DFT results

## Si(100)-(2×1), with one Cl on each dimer atom, etch step (*Si)SiCl3 + Cl(g) → *Si• + SiCl4(g) (Cl• breaking the last Si-Si back bond; once the site has reacted with 2 Cl2), 1.18 nm² cell
r2SCAN+rVV10 results
remark: includes the strain of a crowded layer
Si-Cl distance at the transition state (a bond that the reaction forms): 2.92 Å
Si-Si distance at the transition state (a bond that the reaction breaks): 2.60 Å
lower bound on the transition state's imaginary frequency: 250 cm-1

## amorphous SiO2 with 4.1 F per nm², etch step (*O)SiF3 + HCl(g) → *OH + SiClF3(g) (HCl breaking the last Si-O back bond; once the site has reacted with 1 HF), at the Si that starts bonded to F at 1.56, F at 1.57, F at 1.57 and O at 1.61 Å, whose 1.61 Å bond breaks, 1.45 nm² cell
r2SCAN+rVV10 results
remark: one patch of a glass that a learned potential made; one site of one small amorphous model; the surface is metastable, as it has a lower form
Si-Cl distance at the transition state (a bond that the reaction forms): 2.38 Å
O-H distance at the transition state (a bond that the reaction forms): 1.13 Å
Cl-H distance at the transition state (a bond that the reaction breaks): 1.65 Å
Si-O distance at the transition state (a bond that the reaction breaks): 1.77 Å
lower bound on the transition state's imaginary frequency: 428 cm-1

## 2×1-reconstructed Si$_{0.5}$Ge$_{0.5}$(100) surface, one H per dimer atom, etch step (*Ge)(*GeH)(*Si)SiH + HCl(g) → (*Ge)(*GeH)(*Si)SiCl + H2(g) (HCl replacing H), bonded neighbors of one Si in the initial state: H (1.49 Å), Si (2.36 Å), Ge (2.40 Å), Ge (2.45 Å), lateral cell area 1.22 nm²
r2SCAN+rVV10 results
remark: one random arrangement of the alloy
Si-Cl distance at the transition state (a bond that the reaction forms): 2.66 Å
H-H distance at the transition state (a bond that the reaction forms): 0.87 Å
Cl-H distance at the transition state (a bond that the reaction breaks): 1.80 Å
Si-H distance at the transition state (a bond that the reaction breaks): 1.75 Å
lower bound on the transition state's imaginary frequency: 629 cm-1

## 4H-SiC(0001) surface with each topmost Si atom capped by one OH, etch step (*C)3Si(OH) + HCl(g) → (*C)3SiCl + H2O(g) (HCl replacing OH), 0.98 nm² supercell
r2SCAN+rVV10 results
remark: on the hexagonally stacked one of this polytype's two terraces; the saddle may be that of another motion
Si-Cl distance at the transition state (a bond that the reaction forms): 4.60 Å
O-H distance at the transition state (a bond that the reaction forms): 0.99 Å
Cl-H distance at the transition state (a bond that the reaction breaks): 2.00 Å
Si-O distance at the transition state (a bond that the reaction breaks): 3.77 Å